First-principles data

alpha-quartz SiO₂, defect pair of a vacancy on the O sublattice and Si-site P, net spin 1 μB at charge +2 and 0 μB at charge +1, in a metastable form at charge +1 by HISS (remark: such values missed their lab check) => emission FWHM at 0 K for electron capture in charge state +2 0.85 eV
Si, defect pair of a H interstitial defect and C on a lattice site, net spin 0 μB at charge +1 and 1 μB at charge 0 by HSE06 (remark: such values missed their lab check) => emission FWHM at 0 K for electron capture in charge state +1 0.10 eV
beta-Si₃N₄, defect pair of a vacancy on the N sublattice and Si-site Mg, on the N site with 3 Si neighbours at a mean 1.74 Å, net spin 1 μB at charge -2 and 0 μB at charge -3 by HSE06 (remark: the pair isn't bound at some charges; such values missed their lab check) => FWHM at 0 K of the luminescence from hole capture by a centre of charge -3 0.56 eV
monoclinic ZrO₂, Zr-site Hg, net spin 0 μB at charge 0 and 1 μB at charge -1, in a metastable form at charge 0 by HSE06 (remark: a lower electronic state was found; one charge is never the lowest (negative U); such values missed their lab check) => emission FWHM at 0 K for electron capture in charge state 0 0.55 eV